Computed values

1. a-In–Ga–Zn–O with cation ratio In:Ga:Zn = 2:3:1, O atom (bonded to 1 In, 2 Ga and 1 Zn; 2.73 Å from the defect) at an O vacancy holding two H (charge +2; as one H on metal and a hydroxyl; the missing O was bonded to 1 In and 2 Ga; nearest metals Ga at 1.9 Å, In at 1.9 Å, Ga at 3.1 Å, Ga at 3.2 Å and Ga at 3.6 Å): r2SCAN meta-GGA (remark: such values missed their lab check; a learned potential made the glass; includes a lasting rearrangement of the glass) quadrupole coupling C_Q of ¹⁷O 2.58 MHz, field-gradient asymmetry η 0.83
2. clean Cu(111), Sb atom (bonded to 3 Cu of the surface) of reacted SbI3 (split into Sb (on Cu) and 3 × I (on Cu)), coverage = 1.14/nm2: r2SCAN+rVV10 (remark: other products may be lower) shortest bond length Sb-Cu (to the surface) 2.50 Å, longest bond length Sb-Cu (to the surface) 2.51 Å, height above the adsorbate-free surface's top heavy atom 2.0 Å
3. methylated silica glass (SiCOH) with three Si atoms per methyl group (simulation cell Si$_{30}$C$_{10}$O$_{55}$H$_{30}$), reaction Si-O + H2S → Si-SH + H-O of one molecule with one Si-O bond, at a typical Si–O–Si linkage of 136°, breaking bond 1.62 Å, target Si bonded to 4 O, leaving O to 2 Si: rev-vdW-DF2 on r2SCAN+rVV10 geometries (remark: the same calculation in r2SCAN+rVV10 missed its lab check on reaction energies; the glass is a bond-switching model) reaction energy (from the free gas and the empty glass, negative if favourable) 1.11 eV
4. amorphous HfO2 on amorphous InGa3Zn2O8, O atom (bonded to 1 N at 1.49 Å, 1 Ga at 1.91 Å and 1 Zn at 2.19 Å; bonded to the added N; 6.0 Å into the amorphous InGa3Zn2O8 from the other interface) at an O vacancy with added N (charge +1; 6.7 Å into the amorphous InGa3Zn2O8 from the interface) in a stack: HSE06 ΔSCF (remark: atoms' shifts narrowly missed their lab check; one small model of the interface; includes a wider rearrangement of the stack) core-level O 1s binding-energy shift (relative to the same atom without the defect) 2.11 eV
5. 4H-SiC (P6$_{3}$mc, No. 186), defect pair of a vanadium-for-Si substitution and a C antisite on the Si site, most stable geometry for each charge state: HSE06 hybrid DFT (remark: not checked against measurements) relaxation volume (charge 0) -6.7 Å³, slope of the formation energy with tensile biaxial strain in the (001) plane (charge 0) 140 meV/%, slope of the formation energy with tensile strain under uniaxial stress along [100] (charge 0, minimum over orientations) 23 meV/%, slope of the formation energy with tensile strain under uniaxial stress along [100] (charge 0, maximum over orientations) 73 meV/%
6. Ga$_{2}$O$_{3}$ in the amorphous state, O atom (bonded to 4 Ga; 3.95 Å from the defect) at an O vacancy (charge 0; the missing O was bonded to 4 Ga; nearest metals Ga at 1.2 Å, Ga at 1.7 Å, Ga at 2.2 Å, Ga at 2.5 Å and Ga at 3.5 Å): LAK on r2SCAN geometries (remark: such values missed their lab check; a learned potential made the glass) quadrupole coupling C_Q of ¹⁷O 2.84 MHz
7. decomposition of Al(CH3)2(Cp)* into Al(CH$_{3}$)$_{2}$* and (Cp)* on Al/Ru-terminated RuAl(110): r2SCAN+rVV10//rev-vdW-DF2 (remark: this method puts whole depositions too far uphill; an adsorbate's ring lies on the surface, and has nearly left its metal; the slab's lower magnetic state isn't used) reaction energy (each species adsorbed separately) -0.28 eV
8. complex of one oxygen vacancy and 2 fluorine atoms near the interface of SiO$_{2}$ on the polar surfaces of Al$_{0.25}$Ga$_{0.75}$N, interface 1, a-SiO$_{2}$ on the metal face of Al$_{0.25}$Ga$_{0.75}$N(0001), 1.0 Å into the SiO$_{2}$: r2SCAN meta-GGA (remark: one site in one model; not checked against measurements) binding energy (positive if bound) relative to 2 separate atoms of interstitial F 4.1 Å into the amorphous SiO2 (Fermi level at the CBM of Al0.25Ga0.75N) 2.50 eV